| formula | symmetry | system | theory | result | measured |
|---|---|---|---|---|---|
| LaCo4B | P6/mmm | (10-11) surface | r2SCAN | surface energy per unit area 1.72 J/m2 | - |
| Ir2MnGa | Fm-3m | neutral Mn vacancy, Mn-rich | r2SCAN | formation energy E_f 1.93 eV | - |
| rhombohedral Al1 As12 Ga15 P4 | R3m | - | r²SCANh | total magnetic moment per atom 0.00 μB per atom | - |
| orthorhombic Se1 Si2 | Cmcm | - | PBEsol | elastic shear modulus 21 GPa; tensile modulus 52 GPa | - |
| monoclinic Mg3 S2 Se1 | Cc | - | r²SCAN+U, scaled to measurement | r²SCAN+U emission energy Eem of Mn²⁺ 2.38 eV | - |
| Ti2WO6 | P-31m | - | r2SCAN | total magnetic moment per atom 0.22 μB per atom | - |
| hexagonal Ni2 Pb1 | P63/mmc | - | r2SCAN | average volume per atom 14.7 Å³/atom | - |
| tetragonal In2 Mg1 Th1 | P4/mmm | - | r2SCAN | heat of formation -0.37 eV/atom | - |
| monoclinic lead phosphate | C2/c | - | HSE06 | heat of formation -1.95 eV/atom | formation enthalpy -620.3 kcal/mol (single crystal, 298 K) |
| orthorhombic Co1 Ge1 Y1 | Pnma | - | r2SCAN | heat of formation -0.64 eV/atom | - |
| monoclinic strontium selenate | P21/c | - | G0W0 from r²SCAN | calculated QP gap at the G0W0 level 7.35 eV | - |
| Sr2AlNbO6 | Fm-3m | - | HSE06 | calculated smallest valence-to-conduction band separation at the same k-point 4.53 eV; calculated band gap with SOC 4.49 eV | - |
| PaOsAl2 | P21/m | - | r2SCAN | density 10.70 g cm⁻³; energy relative to competing phases 58 meV per atom; cohesive energy per atom 5.93 eV/atom; DOS at the Fermi level 0.66 per eV per atom | - |
| hexagonal Al1 Hf4 N3 | P63/mmc | - | revTPSS | average volume per atom 13.5 Å³/atom | - |
| CuCd2InS4 | I-4 | - | r2SCAN | elastic shear modulus 21 GPa; tensile modulus 58 GPa | - |
| monoclinic indium vanadate | C2/m | neutral O vacancy (Vac_O), O-rich chemical potentials | r2SCAN | formation energy E_f 4.16 eV | - |